Simulation summary

Ca2O(OH)2 (P-3m1)
functional: HSE06 hybrid DFT
calculated bandgap in the monolayer limit: 4.48 eV